At the HSE06 (partly with r2SCAN force constants) + T-matrix level, a Zn substitutional on C in 4H-silicon carbide (4H structure, defect on C_h with net charge +1 and 3 unpaired electrons) (remark: not checked against measurements; the defect's scattering is probably a little low; a weak resonance can come from the cell's size; leaves out scattering by the defect's spin or reorientation; from a small supercell, whose images affect the defect strongly) shows a phonon frequency at the scattering resonance of 4.0 THz.